Computed values

La6GeSe5 (C2/m) / GGA-PBEsol / lowest optical phonon frequency at Γ (imaginary shown as negative) 73.29 cm⁻¹
Nb4Ru5Ir (P-1) / GGA-PBEsol / lowest optical phonon frequency at Γ (imaginary shown as negative) 93.09 cm⁻¹
LaPd4Sn6 (I-42m) / MACE-MPA-0 (machine-learned potential) / lowest optical phonon frequency at Γ (imaginary shown as negative) 43.26 cm⁻¹
La2Sc3 (R-3m) / PET-OMat-S (machine-learned potential) / lowest optical phonon frequency at Γ (imaginary shown as negative) 38.56 cm⁻¹
Cs5AuBr4 (I4/mmm) / MACE-MPA-0 (machine-learned potential) / lowest optical phonon frequency at Γ (imaginary shown as negative) 11.15 cm⁻¹
Ba6NO3F2 (C2/m) / GGA-PBEsol / lowest optical phonon frequency at Γ (imaginary shown as negative) 67.09 cm⁻¹
BaMn2PAs (I4mm) / MACE-MPA-0 (machine-learned potential) / lowest optical phonon frequency at Γ (imaginary shown as negative) 97.78 cm⁻¹
Fe5Pt4Pd (P2/m) / PET-OMat-S (machine-learned potential) / lowest optical phonon frequency at Γ (imaginary shown as negative) 67.10 cm⁻¹
Ir2PdSn4 (R-3m) / GGA-PBEsol / lowest optical phonon frequency at Γ (imaginary shown as negative) 66.01 cm⁻¹
BaPtZn (P-6m2) / GGA-PBEsol / lowest optical phonon frequency at Γ (imaginary shown as negative) 70.27 cm⁻¹
Mn3Fe4 (I4mm) / MEAM (force field) / lowest optical phonon frequency at Γ (imaginary shown as negative) 66.82 cm⁻¹
Ru3Co2Ni2 (Cm) / GGA-PBEsol / lowest optical phonon frequency at Γ (imaginary shown as negative) 136.0 cm⁻¹
Ra2TlTaO6 (Fm-3m) / GGA-PBEsol / lowest optical phonon frequency at Γ (imaginary shown as negative) 48.06 cm⁻¹
Sr3Zn2Sn2 (Immm) / GGA-PBEsol / lowest optical phonon frequency at Γ (imaginary shown as negative) 44.71 cm⁻¹
CoPd3Ni3 (Imm2) / PET-OMat-S (machine-learned potential) / lowest optical phonon frequency at Γ (imaginary shown as negative) 71.44 cm⁻¹
Ca2YAg (P4mm) / GGA-PBEsol / lowest optical phonon frequency at Γ (imaginary shown as negative) 86.71 cm⁻¹
Mg2TaPt3 (P4/mmm) / MACE-MPA-0 (machine-learned potential) / lowest optical phonon frequency at Γ (imaginary shown as negative) 58.20 cm⁻¹
Al2AsSb (Pmc2_1) / LDA / lowest optical phonon frequency at Γ (imaginary shown as negative) 50.05 cm⁻¹
PdAuIn (R-3m) / GGA-PBEsol / lowest optical phonon frequency at Γ (imaginary shown as negative) 59.74 cm⁻¹
Ni2AuAgSn4 (C2/m) / PET-OMat-S (machine-learned potential) / lowest optical phonon frequency at Γ (imaginary shown as negative) 50.98 cm⁻¹
Ti6BP2 (P-62m) / PET-OMat-S (machine-learned potential) / lowest optical phonon frequency at Γ (imaginary shown as negative) 201.3 cm⁻¹
Sr3MgIn2 (P4/mmm) / PET-OMat-S (machine-learned potential) (remark: doubtful: it relaxed to a cell whose proportions differ from the given one's by over 8%) / lowest optical phonon frequency at Γ (imaginary shown as negative) 51.10 cm⁻¹
Rh2Co3 (R-3m) / GGA-PBEsol / lowest optical phonon frequency at Γ (imaginary shown as negative) 78.90 cm⁻¹
InAl4As3Sb2 (Imm2) / PET-OMAD-S (machine-learned potential) / lowest optical phonon frequency at Γ (imaginary shown as negative) 48.02 cm⁻¹